Calculations on the ligand transfer F* + SiCl2(CH3)2 → Cl* + SiFCl(CH3)2, which hands Cl to a top Si atom (originally bonded to 3 O and 1 F) on alpha-cristobalite SiO₂ (101) surface bearing 4.9 F per square nanometre (cell area 1.63 nm²) with HSE06-D3(BJ)//r2SCAN+rVV10 (remark: r2SCAN+rVV10 missed its lab check on barriers) yield an intrinsic barrier from the adsorbed state of 1.94 eV, a TS energy relative to separated reactants of 1.49 eV, a reverse reaction barrier with the products still adsorbed of 1.79 eV and an effective activation energy Ea,eff (largest uphill climb from any state to a later one, desorption included) of 1.94 eV.

Calculations on the reaction N-H* + Ru(EtCp)(dmpd) → N-Ru(EtCp)* + Hdmpd (Ru(EtCp)(dmpd) = (2,4-dimethylpentadienyl)(ethylcyclopentadienyl)ruthenium) at a full inhibitor layer of acetylacetone (enol) (bound by Hacac + NH2* → C5H7O2* + NH3; 3.4 per nm²), less one molecule per cell, on amorphous Si₃N₄, surface groups: 4.3 NH₂/nm² + 4.3 NH/nm² (supercell area of 1.16 nm²) with rev-vdW-DF2//r2SCAN+rVV10 (remark: not checked against measurements; a higher saddle may lie on the way; crowded by its periodic images; from a constrained structure, not a true saddle; its edge-sharing tetrahedra may be unusually reactive; one patch of a glass that a learned potential made; the constraint may raise the top; the slab has a lower form) yield a transition-state energy relative to the adsorbed state of 2.96 eV.